Calculated properties

MnBiF₆ in No. 148 was studied in DFT (LDA), where its density of states within about 0.2 eV of the Fermi level equals 0.421 states/eV per atom, its spin polarisation near the Fermi level equals 100 % and its largest spin moment on one atom equals 3.600 μB. Within rMS-RPBEl, indium in No. 223 is found to have a calculated band gap of 0.0 eV. In the lab, In (phase not stated) shows a band gap of 0 eV (a metal, no gap). Within BEEF-vdW, BiNiF₅ in No. 15 (↑↑↓↓ spin order) is found to have a magnetic moment of 0.0 μB/atom. Within DFT (LDA), MnHf₄ in No. 87 (remark: doubtful: it includes the strain energy of another functional's geometry) is found to have a formation energy of 0.0 eV/atom. Hg2MgSSe2 in P-3m1 (on the lattice of Cd2MgSSe2) was studied in PET-MAD-S 1.6 (machine-learned potential), where its elastic constant C11 equals 107.1 GPa, its elastic constant C12 equals 60.56 GPa, its elastic constant C13 equals 58.77 GPa, its elastic constant C33 equals 112.2 GPa and its elastic constant C44 equals -3.02 GPa. ordered Sb₀.₅P₃.₅Al₃ in No. 160 was studied in TASK (remark: doubtful: the gap is so narrow that the bands may be crossed or inverted), where its calculated smallest direct gap equals 0.561 eV. Ta4Ir in I4/m was studied in AM05, where its density of states within about 0.2 eV of the Fermi level equals 0.591 states/eV per atom. AuMgSb in No. 216 (-1% (001) biaxial strain) was studied in WC, where its density of states within about 0.2 eV of the Fermi level equals 0.181 states/eV per atom and its mean Fermi velocity equals 7.026 10⁵ m/s. Within DFT (LDA), GaAlCuCo₂Ti in No. 25 (ordered Pmm2 structure with 0% unlike-atom pairs) is found to have a density of states within about 0.4 eV of the Fermi level of 0.590 states/eV per atom. TaLu₂ScO₇ in No. 63 was studied in hybrid DFT (HSE06), where its calculated band gap equals 4.5 eV. Y2BiO2 in I4/mmm was studied in DFT (r2SCAN), where its elastic constant C33 equals 118.9 GPa, its elastic constant C44 equals 22.17 GPa, its Poisson's ratio (Hill average) equals 0.290, its longitudinal speed of sound in a polycrystal equals 4.261 km/s, its transverse speed of sound in a polycrystal equals 2.317 km/s and its elastic Debye temperature equals 282.5 K. Experimentally, it has a Debye temperature of 256 K (polycrystal, calorimetric, nominal x = 1.6 sample, low-temperature fit, specific heat). Within DFT (PBEsol), Al₄Nb₂Nd in No. 139 is found to have a density of 5.638 g/cm³.